MGGAC predicts that Hf₂CN₄ (P3̄m1, no. 164) (uniaxial ε_[0001] = +2%, ε_⊥ = 0) has a calculated band gap of 2.96 eV.